At the r2SCAN+rVV10 level, a surface O atom (bonded to 2 Hf, and to Hf of the adsorbate; 0.6 Å below the adsorbate-free surface's top heavy atom) beside the adsorbed product of the step O-HfBr3* + H2O → O-HfBr2(OH)* + HBr (earlier: HfBr4 binds at O-H and loses Br as HBr) on hydroxylated monoclinic HfO2(-111), with 2.3 terminal OH and 2.3 bridging OH per nm² (coverage 0.76 per nm²) (remark: the product may have lower forms) shows a length of the shortest oxygen–hafnium bond of 2.13 Å, a maximum bond distance r_max(O–Hf) of 2.24 Å and a distance from surface O to the bonded Hf atom of the adsorbate of 2.00 Å.